Calculated properties

We ran PET-MAD-S 1.6 (machine-learned potential) on Zn_Si (site 1 of 2) in TiNiSi2 [Pmm2, No. 25] (sublattice concentration 1/16) and found that its ΔE_sub is 0.15 eV.
We ran PBEsol on the (010) surface plane of Ti3NbCN3 [Cm, No. 8] (4.5 Å thick film) and found that its mean density of states in a window of roughly ±0.2 eV centred on EF is 0.485 states/eV per atom.
When a sheet of ScSbSe2Te [R3m] (1 layer) is calculated with HSE06 (remark: doubtful), the ionization energy is 4.94 eV.
When the (110) surface plane of ordered Ge0.5Si0.5O2 [I41md, No. 109] (8.6 Å thick film) is calculated with HSE06@PBE, the calculated band-gap energy is 4.79 eV.
When Al5InP6 [P31m, No. 157] is calculated with PBE+D3 (remark: doubtful: it includes the strain energy of another functional's geometry), the formation energy is -0.57 eV per atom.
We ran PBEsol on Cr substituting for Fe in FeNi2 [I4/mmm] (1 in 9) (remark: doubtful) and found that its length of lattice vector a is 2.461 Å, its lattice constant c is 10.50 Å, its ⟨d⟩ from the doped site to its 12 NNs is 2.460 Å and its volumetric strain based on volume per atom is -0.361 %.
We ran GLLB-SC on BiAsSb2S6 [Cm, No. 8] and found that its hole effective mass (harmonic mean over directions) is 1.093 m₀.
When the (100) surface of Ga5P4As [Imm2] (7.9 Å film) is calculated with HSE06@PBE, the ionization energy is 5.71 eV.